| compound | space group | case | method | remark | conduction band minimum below the vacuum level [eV] | observed |
|---|---|---|---|---|---|---|
| ScPdP | Pnma, no. 62 | (001) surface, 3.7 Å thick | HISS | - | 3.5 | - |
| Rb₂ZrCl₄Br₂ | C2/m, no. 12 | (010) surface, 10.9 Å thick | optPBE-vdW | - | 3.8 | - |
| ZrBrCl | R3m, no. 160 | 2D form, 1-layer-thick film | rVV10 | doubtful | 3.4 | - |
| ordered W₀.₅Mo₀.₅TeS₀.₅Se₀.₅ | - | 2D form | PBEsol | doubtful | 3.8 | - |
| KFeCl₄ (potassium tetrachloroferrate(III)) | P2₁/c, no. 14 | (001) surface, 4.9 Å thick | PBEsol | - | 5.5 | - |
| In2S2Se | - | sheet | HISS | - | 5.8 | - |
| ordered In₀.₂Al₀.₈P₀.₄As₀.₆ | Imm2, no. 44 | (100) surface, 6.0 Å thick | optB86b-vdW | - | 5.1 | - |
| SrCaGe | P4/nmm, no. 129 | (100) surface, 17.1 Å thick | HISS | - | 2.4 | - |
| orthorhombic vanadia | Pmmn, no. 59 | (100) surface, 5.3 Å thick | r²SCAN+D3(BJ) | - | 5.8 | V2O5 (Pmmn): electron affinity 6.46 eV |
| Ca₃HfZr₂N₆ | C2/m, no. 12 | (100) surface, 21.1 Å thick | LDA | - | 3.2 | - |
| NbCoTe₂ | P3m1, no. 156 | 2D form, 1-layer-thick film | HSE06+D3(BJ) | doubtful | 4.3 | - |
| In₂S (indium(I) sulfide) | P31m, no. 157 | (101̄0) surface, 22.8 Å thick | r²SCAN | - | 3.6 | - |
| ordered Rb₀.₈K₀.₂F | I4/mmm, no. 139 | (100) surface, 7.9 Å thick | PBEsol | - | 0.9 | - |
| ordered Sr₀.₂Ca₀.₈S | C2/m, no. 12 | (100) surface, 11.6 Å thick | WC | - | 2.5 | - |
| ordered In₀.₂₅Ga₀.₇₅Se | Cm, no. 8 | 2D form, 2-layer stack | SCAN+rVV10 | doubtful | 4.2 | - |
| NiTa2O6 | P42/mnm | (001) surface, 9.0 Å film | r²SCAN | - | 5.3 | - |
| Ba₂AuN₂ | C2/c, no. 15 | (010) surface, 8.5 Å thick | r²SCAN | - | 1.8 | - |
| Cu2CdGeS3Se | Cm | (010) surface, 7.8 Å film | r²SCAN | - | 4.2 | - |
| LiCdBO₃ (lithium cadmium borate) | P1̄, no. 2 | (001) surface, 11.0 Å thick | rVV10 | - | 3.5 | - |
| RbTlO | C2/m | (110) surface, 10.6 Å film | HISS+SOC | - | 1.1 | - |
| Sr₂CrN₃ | P1̄, no. 2 | (001) surface, 6.0 Å thick | r²SCAN | - | 1.7 | - |
| ilmenite NiTiO3 | R-3 | (11-20) surface, 7.5 Å film | HISS | not the ground state | 3.8 | - |
| MgCd₅Te₆ | Cm, no. 8 | (010) surface, 13.7 Å thick | BLYP | - | 3.6 | - |
| ZrSn₂S₂Se₄ | Cm, no. 8 | 2D form, 2-layer stack | HSE12s | doubtful | 5.6 | - |
| orthorhombic-I hafnium dioxide | Pbca, no. 61 | (010) surface, 5.0 Å thick | r²SCAN | - | 3.1 | HfO2 (phase not stated): electron affinity 2.7 eV |
| ordered GaTe₀.₅S₀.₅ | - | 2D form | r²SCAN | - | 4.1 | - |
| RbLi2InCl6 | R-3 | (11-20) surface, 6.4 Å film | PBEsol | - | 3.8 | - |
| InAu₂SbBi₂ | R3m, no. 160 | (112̄0) surface, 4.7 Å thick | HSE06 | - | 4.0 | - |
| CsTlZn₂Sb₂ | P3̄m1, no. 164 | (112̄0) surface, 11.3 Å thick | vdW-DF3-opt1 | - | 3.2 | - |
| Cs3GaF6 | R-3 | (11-20) surface, 13.4 Å film | LDA | - | 1.8 | - |
| ZnSnSbBi | - | slab model of the (112̄0) surface, roughly 9 angstroms thick, using the ordered phase's crystallographic axes, outermost bismuth atoms replaced by arsenic | r²SCAN | - | 4.5 | - |
| CsBC₂F₈ | P2₁/m, no. 11 | (010) surface, 7.5 Å thick | r²SCAN | - | 0.8 | - |